clean TiN(100), (1,3-cyclohexadiene)(p-cymene)ruthenium adsorbed on a full inhibitor layer of acetylacetone (enol) (bound by Hacac → C5H7O2* + ½ H2; 3.4 per nm²), cell footprint 1.78 nm²; rev-vdW-DF2//r²SCAN+rVV10 (remark: not checked against measurements; its electronic state is in doubt); molecular adsorption energy (negative if bound) -0.64 eV
amorphous HfO2 with 6.7 OH per nm², (cyclopentadienyl)tris(dimethylamido)hafnium adsorbed on a full inhibitor layer of benzotriazole (bound by benzotriazole + OH* → C6H4N3* + H2O; 4.2 per nm²), less one molecule per cell,, 1.19 nm² cell; HSE06-D3(BJ)//r²SCAN+rVV10 (remark: not checked against measurements; one patch of a glass that a learned potential made); molecular adsorption energy (negative if bound) -0.89 eV